First-principles data

Sc-Au-Ga compound Sc$_{2}$AuGa$_{3}$ [P3m1, No. 156] by vdW-DF2 → atomic volume 20.3 Å³ per atom
LaH$_{2}$I [P-3m1, No. 164], +3.6% [11-20]/[0001] shear strain by r2SCAN+rVV10+SOC → total energy per atom referenced to zero strain 0.710 meV atom⁻¹, stress in shear 0.295 GPa
Rb2TeS2 [Cmc21] by HSE06 hybrid DFT → lowest optical phonon frequency at Γ (imaginary shown as negative) 40.04 cm^-1
Zn-Mn-Sn compound ZnMnSn [P4/nmm, No. 129] by AM05 (remark: not the ground state) → density of states N(E) averaged over approximately E$_{F}$ ± 0.2 eV 0.582 states/eV per atom, spin polarization near the Fermi level -37.61 %, highest spin magnetic moment among all atomic sites 2.296 Bohr magnetons